Computed values

| Formula | Symmetry | Method | Result | experiment |
|---|---|---|---|---|
| cubic Ga2Te3 | Fd-3 | r2SCAN+rVV10 | volumetric mass density 5.00 g/cm^3; energy relative to the most stable decomposition products 128 meV per atom; cohesive energy (E_coh) 2.97 eV per atom | Ga2Te3 (F-43m): cohesive energy 3.04 eV per atom (heats of formation); Ga2Te3 (sphalerite, F-43m): density 5.75 g/cm³ |
| monoclinic ScTe3 | P21/m | r2SCAN+D4 | volumetric mass density 5.88 g/cm^3; energy relative to the most stable decomposition products 105 meV per atom; density of states at the Fermi energy 0.29 per eV per atom | - |
| tetragonal Cs2La2Ti3O10 | I4/mmm | r2SCAN+U+rVV10 | volumetric mass density 5.78 g/cm^3; energy relative to the most stable decomposition products -11 meV per atom | - |
| orthorhombic SrPt5Ge2 | Immm | r2SCAN | volumetric mass density 14.14 g/cm^3; energy relative to the most stable decomposition products 6 meV per atom; cohesive energy (E_coh) 5.41 eV per atom; density of states at the Fermi energy 0.31 per eV per atom | - |
| LiYC3Te2 | P21/m | r2SCAN+rVV10 | volumetric mass density 4.49 g/cm^3; energy relative to the most stable decomposition products 36 meV per atom; cohesive energy (E_coh) 5.71 eV per atom; density of states at the Fermi energy 0.02 per eV per atom | - |
| Cd2Si2SbAs3 | C2 | r2SCAN+rVV10 | volumetric mass density 5.18 g/cm^3; energy relative to the most stable decomposition products 35 meV per atom; cohesive energy (E_coh) 3.15 eV per atom | - |
| tetragonal Zn4PtO5 | P42/mmc | r2SCAN | volumetric mass density 7.40 g/cm^3; energy relative to the most stable decomposition products 45 meV per atom; cohesive energy (E_coh) 3.95 eV per atom | - |
| trigonal LuSbBr3 | P-3 | r2SCAN+rVV10 | volumetric mass density 5.24 g/cm^3; energy relative to the most stable decomposition products 19 meV per atom; cohesive energy (E_coh) 3.97 eV per atom | - |
| In4TeSe3 | P3m1 | r2SCAN+rVV10 | volumetric mass density 5.53 g/cm^3; energy relative to the most stable decomposition products 19 meV per atom; cohesive energy (E_coh) 3.23 eV per atom | - |
| SbAs | P213 | r2SCAN+rVV10 | volumetric mass density 5.80 g/cm^3; energy relative to the most stable decomposition products 50 meV per atom; cohesive energy (E_coh) 2.89 eV per atom | SbAs (allemontite, R-3m): density 6 g/cm³ |
| orthorhombic Sr4ScAlO6Cl2 | Pmma | r2SCAN+rVV10 | volumetric mass density 4.47 g/cm^3; energy relative to the most stable decomposition products -8 meV per atom; cohesive energy (E_coh) 5.84 eV per atom | - |
| tetragonal Ac2Al9 | I4/mmm | r2SCAN | volumetric mass density 4.73 g/cm^3; energy relative to the most stable decomposition products 19 meV per atom; cohesive energy (E_coh) 3.88 eV per atom; density of states at the Fermi energy 0.41 per eV per atom | - |
| Cu21Mn3Si3O12(PO4)5 | P1 | r2SCAN | volumetric mass density 4.85 g/cm^3; energy relative to the most stable decomposition products 131 meV per atom; cohesive energy (E_coh) 4.76 eV per atom | - |
| trigonal Ti4Au5C3 | P-3m1 | r2SCAN | volumetric mass density 11.99 g/cm^3; energy relative to the most stable decomposition products 0 meV per atom; cohesive energy (E_coh) 5.51 eV per atom; density of states at the Fermi energy 0.28 per eV per atom | - |
| tetragonal LaY3N4 | P4/nmm | r2SCAN | volumetric mass density 6.09 g/cm^3; energy relative to the most stable decomposition products 39 meV per atom; cohesive energy (E_coh) 6.24 eV per atom | - |
| rhombohedral La2SnTe | R-3m | r2SCAN | volumetric mass density 6.11 g/cm^3; energy relative to the most stable decomposition products 12 meV per atom; cohesive energy (E_coh) 4.77 eV per atom; density of states at the Fermi energy 0.15 per eV per atom | - |